Simulation summary

formula, space group, case, theory, result
L10 NiFe, "P4/mmm, No. 123", "(110) facet, 8.9-Å-thick slab", PBE, DOS within ~0.2 eV of EF 0.936 states/eV per atom; maximum local spin moment 2.970 Bohr magnetons
Pt, Fm-3m, "(111) surface, 11.5 Å film", PBE, DOS within ~0.2 eV of EF 2.080 states/eV per atom
HfZrNbN3, "P3m1, No. 156", -, r2SCAN, DOS within ~0.2 eV of EF 0.353 states/eV per atom
alpha-W, -, -, LDA, DOS within ~0.2 eV of EF 0.474 states/eV per atom; mean Fermi speed 7.908 10⁵ m/s